DFT results

r2SCAN run on Ti5Fe3 [P4/mmm, no. 123] finished: electronic DOS at the Fermi energy = 0.72 per eV per atom
r2SCAN run on MnNiPdAl [I-4m2] finished: electronic DOS at the Fermi energy = 0.37 per eV per atom